DFT results

With r2SCAN+D4, we obtain for a Cd_Zn center in ZnCN2 (zinc cyanamide) in I-42d (1 in 12) a substitution energy of 0.81 eV.